{"compound": "lithium aluminum tetrafluoride", "space_group": "Cccm, No. 66", "method": "HSE06", "calculated smallest direct gap [eV]": 9.80, "density [g/cc]": 2.54, "decomposition energy (negative if stable) [meV atom⁻¹]": -1}
{"compound": "Sc2Rh5BeB2", "space_group": "P4/mbm, No. 127", "method": "r2SCAN", "calculated E_gap [eV]": 0.0}
{"compound": "Th2Mn2I", "space_group": "Cmcm, No. 63", "method": "r2SCAN", "formation energy per atom [eV per atom]": -0.3}
{"compound": "LiCoFeO3", "space_group": "C2/m, No. 12", "method": "r²SCAN+U", "largest atom-resolved magnetic moment [μ_B]": 3.85, "spontaneous magnetization [T]": 0.00, "ferromagnetic stabilization energy relative to the lowest competing magnetic order [meV per magnetic atom]": -111.3}
{"compound": "Au3Ti4N3", "space_group": "R-3m, No. 166", "method": "r2SCAN", "shear modulus of elasticity [GPa]": 81.8, "Young modulus [GPa]": 216}
{"compound": "K2BaSiS4", "space_group": "I-42m, No. 121", "method": "HSEsol", "calculated smallest direct gap [eV]": 4.09, "density [g/cc]": 2.96}
{"compound": "PdAl", "space_group": "P213, No. 198", "system": "compare: mixture", "method": "RPBE", "volume V from the Hammer–Hansen–Nørskov functional (RPBE) [A^3/atom]": 15.07, "RPBE enthalpy of formation ΔHf at 0 K [eV per atom]": -0.881, "expt.": "PdAl (phase not stated): formation enthalpy -180 kJ/mol"}
{"compound": "Th4N4Se3", "space_group": "Amm2", "method": "GW (G₀W₀@r²SCAN)", "calculated E_gap [eV]": 2.2}
{"compound": "NbTc", "space_group": "Pm-3m, No. 221", "system": "(110) surface plane", "method": "r2SCAN", "WF [eV]": 4.5}
{"compound": "MgInPTe", "space_group": "I212121, No. 24", "method": "HSEsol", "calculated E_gap [eV]": 1.7}
{"compound": "LaRh3CuP", "space_group": "P-6m2, No. 187", "method": "r2SCAN", "net spin moment [μ_B/atom]": 0.0}
{"compound": "TaMnFe2", "space_group": "Fm-3m, No. 225", "method": "r2SCAN", "formation energy per atom [eV per atom]": 0.0}